According to transition-state theory on rev-vdW-DF2//r2SCAN+rVV10 (no better than guessing on published processes), the initial uptake of MoF6 with no inhibitor on bare Mo(110) versus hydroxylated rutile SnO2(110), with 4.7 terminal OH and 4.7 bridging OH per nm² (precursor partial pressure 10 Pa) (remark: this method missed its lab check on sticking probabilities; first steps on ideal surfaces, not a film's selectivity; this approach missed its lab check on selectivity; uptake on Mo(110) may be too high) has a log10 of the uptake rate on Mo(110) over that on SnO2 (250 °C) of 3.8, a log10 of the uptake rate on Mo(110) over that on SnO2 (400 °C) of 4.0 and a log10 of the uptake rate on Mo(110) over that on SnO2 (550 °C) of 4.1.